When CaTiB4 (#191) is calculated with GGA-PBEsol, the C33 is 359.5 GPa, the C44 is 147.8 GPa, the orientationally averaged unscreened plasma frequency is 4.488 eV, the in-plane Drude plasma frequency is 4.882 eV, the unscreened plasma frequency along c is 3.572 eV and the direction-averaged ρλ is 12.24 10⁻¹⁶ Ω m².
When AuAlTe2 (#122) is calculated with GGA-PBEsol, the C33 is 72.03 GPa, the C44 is 26.87 GPa, the Poisson's ratio (Hill) is 0.344, the polycrystalline longitudinal sound velocity is 3.515 km/s, the polycrystalline transverse sound velocity is 1.715 km/s and the Debye temperature from elastic constants is 185.8 K.
When BaCuSn3 (#107) is calculated with optB88-vdW, the C33 is 79.38 GPa, the C44 is 25.82 GPa, the Poisson's ratio (Hill) is 0.317, the polycrystalline longitudinal sound velocity is 3.348 km/s, the polycrystalline transverse sound velocity is 1.733 km/s and the Debye temperature from elastic constants is 190.3 K.
When NaBiF6 (sodium hexafluorobismuthate) (#148) is calculated with GGA-PBEsol, the C33 is 22.32 GPa, the C44 is 14.11 GPa, the Poisson's ratio (Hill) is 0.134, the polycrystalline longitudinal sound velocity is 1.964 km/s, the polycrystalline transverse sound velocity is 1.278 km/s and the Debye temperature from elastic constants is 163.8 K.
When CuY2ScN (#123) is calculated with GGA-PBEsol, the C33 is 227.1 GPa, the C44 is 50.85 GPa, the orientationally averaged unscreened plasma frequency is 3.066 eV, the in-plane Drude plasma frequency is 2.947 eV, the unscreened plasma frequency along c is 3.291 eV and the direction-averaged ρλ is 17.47 10⁻¹⁶ Ω m².
When TiNiSb (#186) is calculated with GGA-PBEsol, the C33 is 125.6 GPa, the C44 is 61.24 GPa, the orientationally averaged unscreened plasma frequency is 2.264 eV, the in-plane Drude plasma frequency is 1.305 eV, the unscreened plasma frequency along c is 3.461 eV and the direction-averaged ρλ is 23.25 10⁻¹⁶ Ω m².
We ran HSE on BaCaZn2In2 (P-3m1) and found that its C33 is 61.61 GPa, its C44 is 22.50 GPa, its Poisson's ratio (Hill) is 0.201, its polycrystalline longitudinal sound velocity is 3.753 km/s, its polycrystalline transverse sound velocity is 2.295 km/s and its Debye temperature from elastic constants is 249.1 K.
When TiMo2Sb (#131) is calculated with GGA-PBEsol, the C33 is 353.2 GPa, the C44 is 91.45 GPa, the Poisson's ratio (Hill) is 0.284, the polycrystalline longitudinal sound velocity is 6.100 km/s, the polycrystalline transverse sound velocity is 3.349 km/s and the Debye temperature from elastic constants is 438.8 K.
When CaLaRu2Sn2 (#99) is calculated with GGA-PBEsol, the C33 is 104.9 GPa, the C44 is 16.79 GPa, the Poisson's ratio (Hill) is 0.300, the polycrystalline longitudinal sound velocity is 3.987 km/s, the polycrystalline transverse sound velocity is 2.132 km/s and the Debye temperature from elastic constants is 246.6 K.
When HfPbS3Te (P3m1) is calculated with rVV10, the C33 is 37.80 GPa, the C44 is 3.01 GPa and the Poisson's ratio (Hill) is 0.360.
We ran GGA-PBEsol on Sc2GeO (#194) and found that its C33 is 238.7 GPa, its C44 is 96.87 GPa, its Poisson's ratio (Hill) is 0.249, its polycrystalline longitudinal sound velocity is 6.754 km/s, its polycrystalline transverse sound velocity is 3.905 km/s and its Debye temperature from elastic constants is 527.8 K.
We ran GGA-PBEsol on Rh5Zn (#123) and found that its C33 is 346.4 GPa, its C44 is 159.1 GPa, its Poisson's ratio (Hill) is 0.276, its polycrystalline longitudinal sound velocity is 6.027 km/s, its polycrystalline transverse sound velocity is 3.351 km/s and its Debye temperature from elastic constants is 467.4 K.